Simulation summary

Task: estimate the r2SCAN+rVV10 with HSE06 band edges result for a boron substitutional on selenium in orthorhombic Sb2Se3 (at the 4c position, 5 × Sb at ⟨d⟩ = 3.00 Å) (remark: an unsure finite-size correction).
Answer: (3+/5+) level relative to the valence band maximum 0.32 eV and (3+/5+) level's depth below the conduction band minimum 1.09 eV

Q: What does DFT (r2SCAN) give for Y substituting for Nb in amorphous NbN (avg. over sites) (remark: not checked against measurements; a learned potential made the glass)?
A: The ΔE_sub, reference: bulk Y, bulk Nb is -0.58 eV.

Q: What does DFT (r2SCAN) give for an H atom (neighbours In at 1.78 Å (which has 5 O), In at 2.03 Å (4 O); nearest O at 2.54 and 2.55 Å) at an O vacancy with one H 3.6 Å away (charge -1; as H on metal; the missing O was bonded to 2 In and 1 Zn; the metals nearest to the vacant site are Zn at 1.4 Å, Ga at 1.5 Å, In at 2.4 Å, Zn at 2.9 Å and Zn at 3.5 Å) in amorphous InGaZnO4 cooled from the melt at 3 K/ps (remark: such values missed their lab check, which had only other elements; a learned potential made the glass; metals trap two of the electrons, and in HSE06 such forms are almost never as stable as charge +1)?
A: The ²H NMR quadrupolar coupling parameter C_Q is 0.052 MHz and the ηQ is 0.48.

Q: What does r2SCAN ΔSCF on r2SCAN+rVV10 geometries give for a surface N atom (bonded to 3 Ga, and to Si of the adsorbate; 0.2 Å above the adsorbate-free surface's top heavy atom) beside intact adsorbed Si2Cl6 on bare GaN(10-10) (coverage 1.01 per nm²) (remark: its lab check passed, but had no case like this; partly dissociated, with a bond stretched by over 18%; at best metastable, as a reacted form is lower)?
A: The N 1s binding energy (referenced to the vacuum level of the adsorbate-free surface, calibrated to one measured line) is 402.80 eV, the XPS chemical shift of N 1s from the substrate component is 1.01 eV, the initial-state contribution to the N 1s core-level shift relative to the substrate peak is 0.91 eV and the screening component of the substrate-referenced nitrogen 1s binding-energy shift is 0.10 eV.

Task: estimate the r2SCAN-D4//ωB97X-D3(BJ) result for the gas-phase formation of MoO2ClI and BCl2I from MoO2I2 and BCl3 via ligand exchange (remark: not checked against measurements; a lower saddle may exist).
Answer: relative enthalpy ΔH of the singlet TS in step 1 of 2 at 298 K (separated reactants as zero) 43.8 kJ/mol

Task: estimate the ωB97M-V//r2SCAN+rVV10 result for the reaction Cd(TMEDA)* + 2 F* → Cd vacancy + CdF2(TMEDA)(g) (TMEDA = tetramethylethylenediamine) at a top Cd atom (originally bonded to 7 F) on (111) CdF2 (surface area of 1.50 nm² per cell) (remark: not checked against measurements).
Answer: ΔE_des of the etch product 4.60 eV

Task: estimate the r2SCAN on HSE06 geometries result for a manganese substitutional on aluminum in wurtzite AlN (charge +2, spin 1, about C3v symmetry, nucleus: Al with 4 N at 1.89 Å, 5.02 Å from the atom with the most spin).
Answer: ²⁷Al quadrupolar coupling constant -0.10 MHz and N↑ − N↓ in the atom's Voronoi cell 0.000 electrons

Task: estimate the DFT (r2SCAN) result for a boron substitutional on silicon in sinoite (Si2N2O) (total spin moment of 2 μB in the +1 charge state and 1 μB in the 0 charge state) (remark: one charge would lose its carrier to a band; such values missed their lab check).
Answer: effective phonon energy at charge +1, +1/0 configuration coordinate 45 meV, E(q = 0, Req of q = +1) − E(q = 0, Req of q = 0) 0.54 eV, Huang–Rhys factor for lattice relaxation after the charge-state change +1 → 0, evaluated in charge state 0 6.9, effective phonon energy at charge 0, +1/0 configuration coordinate 59 meV and emission FWHM at 0 K for electron capture in charge state +1 0.49 eV